compound  space group  system  theory  remark  result
Ni₅Pd  P4/mmm  FM ordering  HSE  -  calculated VBM–CBM gap 0.00 eV
InSiTe₃  -  2D slab  HSE  -  electron band mass 0.34 m_e
Hf3VSe8  R-3m  -  r²SCAN+D3(BJ)  doubtful  average DOS within approximately ±0.4 eV of the Fermi level 0.301 states/eV per atom; max. atomic spin moment ms 1.425 Bohr magnetons
KLiTlAs  R3m  -  GGA-PBEsol  -  mh* (harmonic average over directions) 0.471 m_e; GH 11.64 GPa; isotropic Young's modulus in the Voigt–Reuss–Hill (VRH) scheme 29.47 GPa; elastic stiffness coefficient c11 46.33 GPa; elastic stiffness coefficient c12 16.18 GPa
TiCrIr₆  P-6m2  -  r²SCAN  -  atomic volume 13.9 Å3/atom
CaMn₂O₃  Immm  -  GGA-PBEsol  -  atomic volume 11.6 Å3/atom
PdAl2  Fm-3m  -  optB88-vdW  -  average DOS within approximately ±0.2 eV of the Fermi level 0.387 states/eV per atom; mean Fermi speed 10.53 10⁵ m/s
Cu₇Pb  I4/mmm  -  HISS  doubtful: it relaxed to a cell whose proportions differ from the given one's by over 8%; without LO-TO splitting  highest Γ-point phonon frequency 210 cm-1
Ti2WMoCo8  P3m1  -  GGA-PBEsol  -  lattice constant a 4.638 Å; unit-cell parameter c 7.546 Å; crystallographic density Dx 10.01 g/cc; average distance from each atom to its closest neighbor 2.422 Å; shortest bond length from W to its first coordination sphere 2.685 Å; d_max from W to its first coordination shell 2.823 Å
CaIr2Sn7  I4/mmm  -  r²SCAN  -  elastic stiffness coefficient c33 110.2 GPa; elastic stiffness coefficient c44 20.05 GPa; ν_VRH 0.352; longitudinal acoustic velocity (polycrystalline average) 3.631 km/s; polycrystalline transverse sound velocity 1.737 km/s; θD from elastic constants 203.2 K
TiMoTaC₃  C2/m  -  GGA-PBEsol  -  atomic volume 10.3 Å3/atom
BaNiTe₂O₈  R-3  spin spiral with a rotation angle of 120°  LDA+U  -  max. atomic spin moment ms 1.695 Bohr magnetons; energy relative to the FM-initialized state 0.016 meV per Ni atom
Mg₂PbZnTe₄  Cm  -  vdW-DF-cx  doubtful: this method may have relaxed the cell to another structure than the given one  atomic volume 31.6 Å3/atom
Mo₂VReS₈  Imm2  under biaxial strain of -2.4% in the (010) plane  PET-OMat-S+D3(BJ) (machine-learned potential)  -  atomic volume 16.5 Å3/atom
rock salt YN  Fm-3m  -  WC  -  longitudinal acoustic velocity (polycrystalline average) 7.583 km/s; polycrystalline transverse sound velocity 4.642 km/s; θD from elastic constants 627.6 K
Ag₇Cu  Pmmm  -  PET-OMAD-S (machine-learned potential)  -  formation enthalpy 0.04 eV atom⁻¹